| Crystal | Symmetry | Case | Method | Remark | Result |
|---|---|---|---|---|---|
| InGaZnO<sub>4</sub> (amorphous, low density, 5.24 g/cm³) | - | Ga atom (bonded to 4 O at 1.82 to 1.89 Å) (the 3rd highest in coupling of 3 such), quenched, defect-free, sample ID 7 | r2SCAN meta-GGA | such values missed their lab check; a learned potential made the glass | ⁷¹Ga quadrupole coupling C_Q (eQV_zz/h) -17.3 MHz; EFG asymmetry parameter η 0.61 |
| quartz (SiO<sub>2</sub>) | #154 | Sn-vacancy pair (SnSi–VSi), q = 0 | r2SCAN meta-GGA | - | net Bader charge of one oxygen atom located 3.1 Å from the centre of the defect -1.46 e; Si Bader charge (mean of 2 atoms, 3.3 Å from defect centre) 3.21 e; O Bader charge (mean of 3 atoms, 3.6 Å from defect centre) -1.61 e; net Bader charge of one silicon atom located 3.6 Å from the centre of the defect 3.21 e; net Bader charge of one silicon atom located 3.9 Å from the centre of the defect 3.23 e; net Bader charge of one oxygen atom located 3.9 Å from the centre of the defect -1.61 e |